Q: What does DFT (r2SCAN) give for CsCd4PAs2 in P4/mmm?
A: The lattice constant a is 4.502 Å, the lattice constant c is 10.82 Å, the density is 5.781 g/cm³, the mean distance to the nearest neighbour is 2.864 Å and the mean distance from Cd to its 4 nearest neighbours is 2.763 Å.

Q: What does DFT (r2SCAN) give for an Al-for-In substitution (Al_In) (site 3 of 4) in In3N2P in R3 (1 in every 12 substituted)?
A: The lattice constant a is 6.439 Å, the lattice constant c is 18.00 Å, the mean distance from the doped site to its 4 nearest neighbours is 2.002 Å and the change in volume per atom is -3.466 %.

Task: estimate the hybrid DFT (HSE06) result for CsIBr2 in R-3m.
Answer: lattice constant a 6.706 Å, lattice constant c 13.13 Å, density 4.090 g/cm³, mean distance to the nearest neighbour 2.989 Å and shortest distance between two atoms 2.696 Å
Measurements on CsIBr2 (orthorhombic, Pnma) find a density of 4.2 g/cm³.

Task: estimate the DFT-PBEsol result for a N-for-O substitution (N_O) in FrSbO3 in R-3 (1 in every 18 substituted).
Answer: lattice constant a 5.423 Å, lattice constant c 27.15 Å, mean distance from the doped site to its 2 nearest neighbours 2.105 Å and change in volume per atom 0.257 %